Within hybrid DFT (HSE06), Mo_Hf in m-HfO₂ (total spin moment of 0 μB in the +2 charge state and 1 μB in the +1 charge state) (remark: such barriers missed their lab check, and real ones can be far lower) is found to have an electron capture barrier E_b (classical, CCD, initial charge state q = +2) of 1.91 eV and an electron capture barrier from Marcus theory (initial charge state +2) of 2.18 eV.
Rh_Zr in monoclinic ZrO₂ (P2₁/c) (spin magnetic moments of 1 and 0 μB in charge states -4 and -5, respectively, metastable in charge state -4) was studied in DFT (r2SCAN) (remark: one charge is never the lowest (negative U); it has rearranged away from the named sites; a lower electronic state was found; one vibration describes it poorly; the carrier changes its orbital on the way; the host also self-traps holes; from an extrapolated curve; such barriers missed their lab check, and real ones can be far lower), where its classical barrier for hole capture at charge state -5 (configuration-coordinate diagram) equals 2.11 eV.
Within HISS, Ni_Ga in hexagonal GaN (total spin moment of 3 μB in the 0 charge state and 2 μB in the -1 charge state) (remark: from an extrapolated curve; such barriers missed their lab check, and real ones can be far lower) is found to have an electron capture barrier E_b (classical, CCD, initial charge state q = 0) of 1.31 eV and a classical barrier for hole capture at charge state -1 (configuration-coordinate diagram) of 0.52 eV.
F_C in 4H-SiC (at a hexagonal (h) C lattice site, total spin moment 1 μB in the 0 charge state and 0 μB in the -1 charge state, a metastable rather than ground state in the 0 charge state) was studied in HISS (remark: such barriers missed their lab check, and real ones can be far lower), where its electron capture barrier E_b (classical, CCD, initial charge state q = 0) equals 0.01 eV and its electron capture barrier from Marcus theory (initial charge state 0) equals 0.02 eV.
Al on Si's site in alpha-quartz SiO2 (P3221) (net spin 1 μB at charge 0 and 0 μB at charge -1) was studied in hybrid DFT (HSE06) (remark: such barriers missed their lab check, and real ones can be far lower), where its classical barrier for hole capture at charge state -1 (configuration-coordinate diagram) equals 0.20 eV and its ΔE_b for h⁺ capture (Marcus), initial charge state -1 equals 0.02 eV.
Hᵢ in beta-Si₃N₄ (spin magnetic moments of 0 and 1 μB in charge states +1 and 0, respectively, metastable in charge state +1) was studied in DFT (r2SCAN) (remark: a lower electronic state was found; one charge is never the lowest (negative U); one vibration describes it poorly; from an extrapolated curve; such barriers missed their lab check, and real ones can be far lower), where its electron capture barrier E_b (classical, CCD, initial charge state q = +1) equals 0.04 eV, its electron capture barrier from Marcus theory (initial charge state +1) equals 0.07 eV and its ΔE_b for h⁺ capture (Marcus), initial charge state 0 equals 0.01 eV.
Pd_Al in alpha-Al₂O₃ (total spin moment of 1 μB in the 0 charge state and 2 μB in the -1 charge state) was studied in HISS (remark: from an extrapolated curve; such barriers missed their lab check, and real ones can be far lower), where its classical barrier for hole capture at charge state -1 (configuration-coordinate diagram) equals 1.20 eV.
Within DFT (r2SCAN), P_O in MgO (Fm-3m) (total spin moment of 1 μB in the 0 charge state and 0 μB in the -1 charge state) (remark: the carrier changes its orbital on the way; from an extrapolated curve; such barriers missed their lab check, and real ones can be far lower) is found to have a classical barrier for hole capture at charge state -1 (configuration-coordinate diagram) of 0.53 eV.